With DFT-PBEsol, we obtain for Ge2O6ScTa in P4/mmm a calculated bandgap energy of 0.86 eV. Calculations on MoReS2Se2 in P3m1 with optB88-vdW yield a density of states within about 0.2 eV of the Fermi energy of 0.631 states/eV per atom. Calculations on Ta2Nb4AsP5 in Cm (-0.5% uniaxial strain along [001]) with DFT-PBE yield a maximum first-shell bond length around phosphorus of 2.566 Å and a ⟨ε⊥⟩ of 0.178 %. With DFT-PBE, we obtain for AlAs4In6Sb3 in R3m (under biaxial strain of -2% in the (0001) plane) a V/N of 30.7 Å^3/atom.